r²SCAN with spin–orbit coupling gives trigonal ordered Cs1.5K0.5TlH3 (P-3m1) a valence-band spin-splitting energy of 0.00 meV, a k-linear spin-splitting coefficient of the valence band of 0.00 eV Å, a conduction band spin-splitting energy of 0.00 meV and a linear spin-splitting coefficient of the conduction band of 0.00 eV Å. DFT-r2SCAN predicts that trigonal BaPtOsO6 (P312) has a mean Os spin moment together with the spin it induces in its surroundings of 1.98 Bohr magnetons. r²SCAN+rVV10 shifted to the HSE06 gap predicts that SiS2 (P21/c) has a real part of the refractive index at 589 nm with the electric field 21° off the a axis of 2.13, a RI at 589 nm (along b) of 2.24 and an index of refraction at 589 nm for light polarized 32° from the c-axis of 2.24. DFT-r2SCAN predicts that orthorhombic BiAsO4 (Cmcm) has a shortest As–O bond length of 1.68 Å and a shortest Bi–O bond length of 2.35 Å. DFT-r2SCAN predicts that monoclinic La2Ru2Ge2B (C2/m) has a DOS at EF of 0.44 per eV per atom. DFT-r2SCAN predicts that monoclinic Al3BN4 (Cm) has a density of states effective mass for electrons of 0.52 m_e, an effective density of states in the conduction band at 300 K of 9.3e+18 per cm³, an energy separation to the next conduction band of 1.03 eV, a valence-band hole effective mass of 1.7 m_e, a density of states effective mass of holes of 2.5 m_e and an effective density of states in the valence band at 300 K of 9.7e+19 per cm³. r²SCAN+rVV10 predicts that cubic Ba2ScTaSe6 (Fm-3m) has a density of states at the Fermi energy including spin-orbit interaction of 0.019 per eV per atom. r²SCAN+rVV10 gives tetragonal AuInSe2 (P4_2/m) a 5d-projected electron count per Au site in the occupied bands of 9.6, a normalized first moment of the occupied Au 5d projected density of states about the VBM of -2.46 eV, a 5s-projected electron count per In site in the occupied bands of 1.0, a normalized first moment of the occupied In 5s projected density of states about the VBM of -5.30 eV, a 5p-projected electron count per In site in the occupied bands of 1.6 and a 4p-projected electron count per Se site in the occupied bands of 4.5.